DFT results

r2SCAN+rVV10 run on bilayer of WSSe (S-W-Se from the bottom) on WSSe (Se-W-S from the bottom) with its upper layer shifted 5/12 of the cell's long diagonal from AbA AbA stacking, under a vertical pressure of 4 GPa, sites lettered from the bottom, anions in capitals, AbA BcB is at 1/3 (remark: not checked against measurements) finished: relative stacking enthalpy (AbA BcB set to zero) = 20.76 meV per unit cell, interlayer separation measured between the facing planes of atoms = 2.814 Å, electrostatic potential difference (vacuum above minus vacuum below) = -79.2 mV